Computed values

Zn4In4GaGe3 (P1) by PBEsol -> density of electronic states g(E) within roughly 0.4 eV on either side of the Fermi level 0.353 states/eV per atom, E_mix (ref. ZnInGa and ZnInGe, both C2/m) -2.398 meV per atom
Fe₅Si₃ (P6₃/mcm) by AM05 -> density of electronic states g(E) within roughly 0.4 eV on either side of the Fermi level 0.946 states/eV per atom, near-E_F spin polarization -33.22 %, largest on-site spin moment 1.673 μB [observed: ordered moment 1.55 μB (D8_8 (Mn5Si3 type), for Fe, 0 K, 6g site)]
MgZnPt6 (Fm-3m) by PBEsol -> density of electronic states g(E) within roughly 0.4 eV on either side of the Fermi level 0.757 states/eV per atom, modulus of rigidity (Hill average) 88.91 GPa, polycrystalline Young's modulus (Hill) 236.2 GPa, highest zone-center phonon frequency of the computed cell 293.8 cm^-1, E_mix (ref. MgPt₃ and ZnPt₃, both Pm3̄m) 3.078 meV per atom, VRH Poisson's ratio 0.328
HfFe4Pt (F-43m), neutral Pt vacancy, 24-atom cell by LDA -> density of electronic states g(E) within roughly 0.4 eV on either side of the Fermi level 1.210 states/eV per atom, near-E_F spin polarization -20.10 %, largest on-site spin moment 1.961 μB
V₁₀Ge₇ (P3̄1m) by HSEsol -> density of electronic states g(E) within roughly 0.4 eV on either side of the Fermi level 0.490 states/eV per atom
Sc₂Ga₂Al (P4/mbm) by r2SCAN -> density of electronic states g(E) within roughly 0.4 eV on either side of the Fermi level 0.449 states/eV per atom
Rh₂AsBi (P2₁/c), neutral bismuth vacancy defect, periodic cell with 32 atoms by PBEsol -> density of electronic states g(E) within roughly 0.4 eV on either side of the Fermi level 0.545 states/eV per atom
Ir₇In (Fm3̄m), neutral iridium vacancy defect (next to 12 Ir), periodic cell with 32 atoms by HISS -> density of electronic states g(E) within roughly 0.4 eV on either side of the Fermi level 0.448 states/eV per atom